DFT results

Calculations on cryolite-type Na3YF6 (P21/c) with r²SCAN yield an average of the 6 shortest interatomic distances from the Y site of 2.172 Å. With PBEsol, we obtain for Sc2YGaSiO8 (Cm) an average of the 6 shortest interatomic distances from the Y site of 2.242 Å. Calculations on Sc₂YAlN₄ (C2/m, No. 12) with PBE yield an average of the 6 shortest interatomic distances from the Y site of 2.338 Å. With PBE+D3(BJ), we obtain for CuYCl₄ (P2/m, No. 10) an average of the 6 shortest interatomic distances from the Y site of 2.637 Å. With PBE, we obtain for YAuS₃ (C2/c, No. 15) an average of the 6 shortest interatomic distances from the Y site of 2.773 Å. Calculations on RbMg₄YAs₄ (P2/m, No. 10) with PBEsol yield an average of the 6 shortest interatomic distances from the Y site of 3.039 Å. Calculations on YScSi₂O₇ (C2, No. 5) with PBE yield an average of the 6 shortest interatomic distances from the Y site of 2.291 Å. Calculations on beta-Y2Si2O7 (C2/m) with PBEsol yield an average of the 6 shortest interatomic distances from the Y site of 2.258 Å. With PBEsol, we obtain for YScAl₂O₆ (P2₁/c, No. 14) an average of the 6 shortest interatomic distances from the Y site of 2.307 Å. With PBEsol, we obtain for Sc₃Y₂AlN₆ (Cm, No. 8) an average of the 6 shortest interatomic distances from the Y site of 2.350 Å. With PBE, we obtain for Y2In2AlGaN6 (Pm) an average of the 6 shortest interatomic distances from the Y site of 2.369 Å. With PBEsol, we obtain for Sc₂Y₂Al₃N₇ (Cm, No. 8) an average of the 6 shortest interatomic distances from the Y site of 2.323 Å. Calculations on Y₃InAlN₅ (Cm, No. 8) with r²SCAN yield an average of the 6 shortest interatomic distances from the Y site of 2.410 Å.